DFT results

r²SCAN gives a neutral Na vacancy in NaReO4 (space group C2/c) (24-atom cell) a total spin moment m_s of the cell of 0.998 Bohr magnetons and a largest single-site spin moment (m_max) of 0.073 Bohr magnetons.
LDA gives neutral antisite In on the P sublattice (In(P)) (next to 4 In) in InAlPAs (space group P3m1, trigonal) (36-atom supercell) (remark: doubtful: the moment doesn't fit the electron count, so bands are partly filled on this k-mesh) a total spin moment m_s of the cell of 0.667 Bohr magnetons and a largest single-site spin moment (m_max) of 0.167 Bohr magnetons.
AM05 predicts that a Co atom occupying a Li lattice site (Co(Li)) (site 1 of 3) in Li4H3O3Br (space group P21/m, monoclinic) (doped with 12.5% cobalt) has a total spin moment m_s of the cell of 2 Bohr magnetons and a largest single-site spin moment (m_max) of 1.744 Bohr magnetons.
PBE+D3(BJ) gives a La atom occupying a Ta lattice site (La(Ta)) in Ta2NiS5 (space group Cmcm, orthorhombic) (doped with 12.5% lanthanum) a total spin moment m_s of the cell of 0.084 Bohr magnetons and a largest single-site spin moment (m_max) of 0.030 Bohr magnetons.
LDA predicts that Ti substituting for Sb (6-fold site) in Sb2Se3 (space group Pnma) (12.5% Ti) has a total spin moment m_s of the cell of 0.991 Bohr magnetons and a largest single-site spin moment (m_max) of 0.863 Bohr magnetons.
r²SCAN predicts that a neutral N vacancy (next to 3 Si) in HfSi5N8 (space group I-4) (28-atom cell) has a total spin moment m_s of the cell of 1 Bohr magnetons and a largest single-site spin moment (m_max) of 0.197 Bohr magnetons.
LDA predicts that a neutral Mo vacancy (site 2 of 3) in MoSSe (space group Cm) (27-atom cell) (remark: doubtful: the moment doesn't fit the electron count, so bands are partly filled on this k-mesh) has a total spin moment m_s of the cell of 0.929 Bohr magnetons and a largest single-site spin moment (m_max) of 0.083 Bohr magnetons.
PBE predicts that a Hg atom occupying an Al lattice site (Hg(Al)) (site 3 of 3) in GaAl3O6 (space group R3, rhombohedral) (on 1 of 12 sublattice sites) has a total spin moment m_s of the cell of 1 Bohr magnetons and a largest single-site spin moment (m_max) of 0.171 Bohr magnetons.